According to r2SCAN meta-GGA, an In atom (neighbours O at 2.10, 2.14, 2.15, 2.19 and 2.28 Å; nearest metal Zn at 2.96 Å; 5.27 Å from the defect) at an O vacancy holding one H (charge 0; as H on metal; the missing O was bonded to 3 In and 1 Zn; nearest metals Zn at 1.8 Å, In at 2.2 Å, In at 2.4 Å, In at 2.6 Å and Zn at 3.0 Å) in amorphous InGaZnO4 (remark: not checked against measurements; a learned potential made the glass; it may ionize in a larger cell; this method's Ga and In couplings were 30 to 70% too small in two measured radicals; the isotropic part lacks core polarization; this form is never the stable one in HSE06) has an isotropic hyperfine interaction with the indium-115 nucleus of 101 MHz, a smallest-magnitude eigenvalue of the In-115 hyperfine matrix of 100 MHz, a ¹¹⁵In hyperfine coupling tensor principal component (intermediate in magnitude) of 100 MHz and a strongest principal hyperfine coupling to the indium-115 nucleus of 103 MHz. According to LAK on r2SCAN geometries, an In atom (neighbours O at 2.08, 2.14, 2.16, 2.21, 2.41 and 2.43 Å; nearest metal Ga at 3.08 Å; 5.07 Å from the defect) at an O vacancy with one H 3.4 Å away (charge 0; as H on metal; the missing O was bonded to 2 In and 2 Ga; the metals nearest to the vacant site are In at 2.2 Å, In at 2.3 Å, Zn at 2.4 Å, In at 2.7 Å and Ga at 3.2 Å) in non-crystalline In–Ga–Zn oxide with [In]:[Ga]:[Zn] = 2:3:1 (remark: not checked against measurements; a learned potential made the glass; the isotropic part lacks core polarization; this form is never the stable one in HSE06) has an isotropic hyperfine interaction with the indium-115 nucleus of 83.0 MHz, a smallest-magnitude eigenvalue of the In-115 hyperfine matrix of 82.0 MHz, a ¹¹⁵In hyperfine coupling tensor principal component (intermediate in magnitude) of 82.0 MHz and a strongest principal hyperfine coupling to the indium-115 nucleus of 84.0 MHz.